DFT results

Task: estimate the rev-vdW-DF2 result for OH on CH-precovered Ir(111) (7.8 CH/nm²) (surface cell area 1.03 nm²).
Answer: shortest adsorbate-to-substrate O–Ir bond distance 2.00 Å and length of the O–H bond in the adsorbed state 0.98 Å